Simulation summary

Crystal & Space group & Case & Method & Remark & Formation enthalpy [eV per atom] \\
\hline
monoclinic Cu3SbTe3Se & Cm, #8 & - & PET-OMAD-S (machine-learned potential) & - & -0.04 \\
monoclinic MgCa3C6 & Pm, #6 & - & HSE & - & -0.06 \\
hexagonal GaInO3 & - & - & LDA & - & -2.10 \\
orthorhombic Sn7MgO8 & Amm2, #38 & freestanding sheet, layer count 1 & r2SCAN+D3(BJ) & - & -1.46 \\
Ga5AlPNAs4 & Cm & - & HSE & doubtful: it includes the strain energy of another functional's geometry & -0.38 \\
tetragonal Al2NiRhLa & P4/nmm, #129 & - & BEEF-vdW & doubtful: it includes the strain energy of another functional's geometry & -0.73 \\
Zr3Ir & I-42m & - & HSE & doubtful: it includes the strain energy of another functional's geometry & -0.59 \\
PdPbF6 & R-3m & - & r2SCAN+rVV10 & - & -1.97 \\
monoclinic Nb3TaP4 & Cm, #8 & - & r²SCAN & - & -1.08 \\
tetragonal TaNaN2 & I-42d, #122 & - & GGA-PBEsol & - & -0.93 \\
orthorhombic Ag2GeO3 (silver metagermanate) & Cmc2_1, #36 & - & GGA-PBEsol & - & -0.82 \\
monoclinic Hf4SSeTe6 & Pm, #6 & - & r2SCAN+D3(BJ) & - & -0.99 \\
orthorhombic HgP2 & Pna2_1, #33 & - & GGA-PBEsol & - & -0.01 \\
Pb5SSe2Te2 & I4mm & - & r²SCAN & - & -0.58 \\
monoclinic Zr3Pb2O8 & C2/m, #12 & - & r²SCAN & - & -2.89 \\
monoclinic VHfS2Se2 & C2/m, #12 & - & rVV10 & - & -1.11 \\
tetragonal Mo8W & I4/mmm, #139 & - & HSE & doubtful: it includes the strain energy of another functional's geometry & 0.00 \\
monoclinic Sn4Au4Cu3In & C2/m, #12 & - & GGA-PBEsol & - & -0.09 \\
CuPt-ordered Ga2PAs & R3m, #160 & - & r²SCAN & - & -0.48 \\
andalusite-type Al2GeO5 & - & - & GGA-PBEsol & - & -2.62 \\
monoclinic W3Ta2S10 & Cm, #8 & freestanding sheet, layer count 1 & vdW-DF-C09 & doubtful: it includes the strain energy of another functional's geometry & -1.05 \\
monoclinic Pt3Ni3CoFe & C2/m, #12 & - & HSE & - & -0.45 \\
tetragonal Ga5AgMg4 & P4/mmm, #123 & - & GGA-PBEsol & - & -0.12 \\
rhombohedral Ga5Mg6N & R-3c, #167 & - & SOGGA & doubtful: it includes the strain energy of another functional's geometry & -0.23 \\
orthorhombic BiCu2Ag2Sr4As3 & Imm2, #44 & - & r²SCAN & - & -0.82 \\
stillwellite-type lead borophosphate & - & - & MACE-MPA-0 (machine-learned potential) & - & -2.28 \\
orthorhombic HRhS2 & Pmn2_1, #31 & freestanding sheet, layer count 1 & TPSS & doubtful: it includes the strain energy of another functional's geometry & -0.28 \\
hexagonal NiHfGe & P6_3mc, #186 & - & r²SCAN & - & -0.78 \\
La2Nb2O5S2 & I4/mmm & - & GGA-PBEsol & - & -2.70 \\
trigonal Ga2TaTi3C2 & P3m1, #156 & - & r2SCAN+SOC & doubtful: it includes the strain energy of another functional's geometry & -0.84 \\
tetragonal Cu3AgCa2P4 & P-4m2, #115 & - & HSE & doubtful: it includes the strain energy of another functional's geometry & -0.50 \\
orthorhombic Al2Ni3 & Fdd2, #43 & - & SOGGA & doubtful: it includes the strain energy of another functional's geometry & -0.53 \\